DFT results

According to CCSD(T)//ωB97X-D3(BJ), the gas-phase dissociative ionization e⁻ + SH(NMe2) → S(NMe2) + H⁺ + 2 e⁻ (remark: not checked against measurements) has a 0 K thermochemical threshold energy of 16.55 eV.

According to PBE0-D3(BJ)//ωB97X-D3(BJ), the electron-attachment-induced fragmentation of vapor-phase AlCl(OH)2 into Al(OH)2⁻ and neutral Cl (remark: not checked against measurements) has a 0 K thermochemical threshold energy of 3.64 eV.